| Compound | Symmetry | Method | Result |
|---|---|---|---|
| BaCu2S2 | I4/mmm, No. 139 | r²SCAN | shear modulus 32 GPa; modulus of elasticity 84 GPa |
| YCu2Si2 | P4/nmm | r²SCAN | attenuation length at a wavelength of 30.4 nm from time-dependent DFT 20.7 nm; attenuation length at a wavelength of 58.4 nm from time-dependent DFT 25.8 nm; TD-DFT reflectivity R at λ = 30.4 nm 1.08 %; TD-DFT reflectivity R at λ = 58.4 nm 4 % |
| ScHf2Sb | P42/mmc, No. 131 | r²SCAN | electrical resistivity due to phonon scattering at 300 K in the direction of highest conductivity, calculated with r²SCAN 58.00 uOhm cm; ratio of the largest to the smallest principal resistivity calculated with r2SCAN 1.60; phonon-limited resistivity at 77 K from the Ziman formula (r2SCAN) 15.37 uOhm cm; phonon-limited (1/ρ)(dρ/dT) at T = 300 K from r2SCAN 0.347 % per K; r2SCAN Drude scattering time τ at 300 K 5.1 fs; ħω_p (r²SCAN) 3.53 eV |
| YPo3 | Cmcm, No. 63 | rev-vdW-DF2 | net magnetization 0.0 μB per atom |
| thulium mononitride (TmN) | Fm-3m, No. 225 | r²SCAN | incompressibility 188 GPa |
| La12Co5Ru | C2/m, No. 12 | r2SCAN+rVV10 | formation enthalpy 0.0 eV per atom |
| ZnIn3AsSe4 | P1, No. 1 | strained cells' levels (r2SCAN, without spin-orbit coupling) | hole deformation potential Ξh 1.8 eV |
| LaNi2Zn5 | Immm, No. 71 | phonons alone in r2SCAN, at 300 K | electron λ_mfp (300 K, r2SCAN) 5.9 nm |